Simulation summary

transition-state theory on r²SCAN+rVV10 gives the etch step (*O)SiF3 + CHF3(g) → *OCHF2 + SiF4(g) (CHF3 breaking the last Si-O back bond; once the site has reacted with 2 HF) on a-SiO₂ (4.1 OH/nm²) (at the Si that starts bonded to F at 1.56, F at 1.57, F at 1.57 and O at 1.60 Å, whose 1.60 Å bond breaks, 1.45 nm² cell) (remark: this method missed its lab check on barriers; one patch of a glass that a learned potential made; one site of one small amorphous model; the saddle may be that of another motion; the surface is metastable, as it has a lower form) a log₁₀ of the barrier-crossing rate (s⁻¹ per free site) from the gas phase at 25 °C and 1 Torr of -27.1, a log₁₀ of the barrier-crossing rate (s⁻¹ per free site) from the gas phase at 250 °C and 1 Torr of -14.7, a log₁₀ of the barrier-crossing rate (s⁻¹ per free site) from the gas phase at 600 °C and 1 Torr of -7.9, a base-10 logarithm of the first-order rate constant in s⁻¹ for reaction of the adsorbed reactant at 25 °C of -21.6, a base-10 logarithm of the first-order rate constant in s⁻¹ for reaction of the adsorbed reactant at 250 °C of -7.0 and a base-10 logarithm of the first-order rate constant in s⁻¹ for reaction of the adsorbed reactant at 600 °C of 0.8.